DFT results

With HSE06@PBE, we obtain for a two-dimensional crystal of In$_2$SeS a calculated direct band gap of 2.534 eV.
Calculations on LaZrMn$_4$ in F$\bar{4}$3m (1/1 SL) with LDA yield a calculated band gap E$_g$ of 0.00 eV.
Calculations on a sheet of GaAlSeS (two layers, parallel, Se over Se) with r2SCAN+D3(BJ) (remark: doubtful) yield an E$_{vac}$ − E$_{CBM}$ of 3.34 eV.
Calculations on AgAlGaS$_3$Br in Cm (1/1 SL) with MS2 (remark: doubtful: it includes the strain energy of another functional's geometry) yield an E$_f$ of -0.81 eV atom⁻¹.
Calculations on LaYAl$_2$O$_6$ in P4/mmm (2/2 SL) with HSE06 yield an E$_f$ of -3.44 eV atom⁻¹.
With MACE-MPA-0+D3(BJ) (machine-learned potential), we obtain for AgPO$_2$ in Pm (remark: doubtful: it relaxed to a cell whose proportions differ from the given one's by over 8%) an E$_f$ of -1.22 eV atom⁻¹.
With r2SCAN, we obtain for PbZnSbF in P4/nmm a volume of 21.8 Å^3/atom.
With HSE06, we obtain for W2C3 in Cmcm a volume of 9.4 Å^3/atom.